Q: What does r²SCAN give for Ti2Co2Ir2ZnAl (space group P-4m2)?
A: The bulk modulus B is 203 GPa.

Q: What does r²SCAN give for Ag3Au2 (space group Immm)?
A: The bulk modulus B is 123 GPa.

Task: estimate the r²SCAN result for Sr8AuGa2 (space group C2/m).
Answer: bulk modulus B 20 GPa

Q: What does r²SCAN give for CuZnRuO4 (space group Imma)?
A: The bulk modulus B is 169 GPa.

Task: estimate the r²SCAN result for Ta2Nb5 (space group I4/mmm).
Answer: bulk modulus B 183 GPa

Task: estimate the r²SCAN+rVV10 result for BiTeSe4 (space group P2/m).
Answer: bulk modulus B 36 GPa

Task: estimate the r²SCAN result for barium hexafluoroplumbate(IV) (space group R-3m).
Answer: bulk modulus B 54 GPa

Task: estimate the r²SCAN+rVV10 result for Ba2ZnBiAs (space group P21/m).
Answer: bulk modulus B 30 GPa

Q: What does r²SCAN give for PdAu6Sn (space group P-6m2)?
A: The bulk modulus B is 138 GPa.

Task: estimate the r²SCAN+rVV10 result for TlYbSe2 (space group R-3m).
Answer: bulk modulus B 44 GPa

Task: estimate the r²SCAN+rVV10 result for AgMg2AlTe4 (space group I-42m).
Answer: bulk modulus B 43 GPa

Task: estimate the r²SCAN+rVV10 result for La6InTe5 (space group C2/m).
Answer: bulk modulus B 56 GPa